crystal	case	method	remark	result
β-Si3N4(0001) with 6.0 OH and 6.0 NH per nm², carrying the product of O-H* + Mo(MeCp)(CO)2(NO) → O-Mo(CO)2(NO)* + MeCpH	H2 adsorbed, 1.50 nm² cell	transition-state theory on ωB97M-V//r2SCAN+rVV10	not checked against measurements; the precursor's own reaction is doubtful; the slab has a lower form	log10 of the first-order rate constant for molecular desorption in s⁻¹ at 150 °C 12.7
bare tungsten(110)	reaction Mo(NMe2)4 → C8H23MoN4* + H* (by C-H scission; Mo(NMe2)4 = tetrakis(dimethylamido)molybdenum) at a full inhibitor layer of aniline (bound by aniline → C6H6N* + ½ H2; 2.7 per nm²), less one molecule per cell,, 1.48 nm² cell	r2SCAN+rVV10	an unconfirmed saddle	reacting C···H separation at the transition state 1.51 Å; reacting H···W separation at the transition state 1.83 Å; reacting C···W separation at the transition state 2.56 Å